crystal; symmetry; case; functional; remark; result
uncovered (111) face of copper; -; "surface Cu atom (bonded to H and 9 Cu, and to Si of the adsorbate; 0.1 Å above the adsorbate-free surface's top heavy atom; one of 2 alike) beside intact adsorbed SiH3(NiPr2), surface coverage 1.14 nm⁻²"; r²SCAN on r²SCAN+rVV10 geometries; at best metastable, as a reacted form is lower; "ground-state Bader charge of Cu -0.01 e; Bader charge on core-ionised Cu, counting the hole's positive charge 0.50 e; range of initial-state Cu 2p3/2 core-level shifts among like atoms (max − min) 0.11 eV"
Nb4N3; I4/mmm; Cu migration by the interstitial mechanism; r2SCAN; -; "net Bader charge of the Cu atom in the transition state -0.79 e; magnetic moment of Cu at the transition state 0.0 Bohr magnetons; V_rel (saddle point) 14.9 Å^3; d_min(Cu-Nb) at the TS 2.17 Å; d_min(Cu-N) at the TS 2.72 Å"
W2N; I4_1/amd; migration of the Cu interstitial; r2SCAN; -; "net atomic charge of Cu from Bader analysis, lowest-energy state -0.78 e; m_Cu, lowest-energy state 0.0 Bohr magnetons; ΔV_rel (ground state) 19.9 Å^3; minimum Cu-W distance in the ground state 2.30 Å; minimum Cu-N distance in the ground state 2.89 Å"
an extra Cu atom in densified amorphous SiO2; -; charge -1, mean over cells' lowest sites; r2SCAN; the glass is a bond-switching model; "Cu Bader charge 0.18 e; N↑ − N↓ 0 Bohr magnetons"